Task: estimate the HSE06 result for a cadmium substitutional on gallium (Cd<sub>Ga</sub>) in luzonite-type Ga<sub>0.75</sub>Al<sub>0.25</sub>As (an ordered alloy).
Answer: distance between Cd and its nearest neighbor As in the -1 charge state 2.58 Å and Cd off-site displacement, q = -1 0.01 Å